crystal & space group & system & functional & remark & surface energy [J m-2] \\
\hline
GaAlAsSb & Cm & (010) surface, 8.0 Å film & MS1 & doubtful: it includes the strain energy of another functional's geometry & 0.47 \\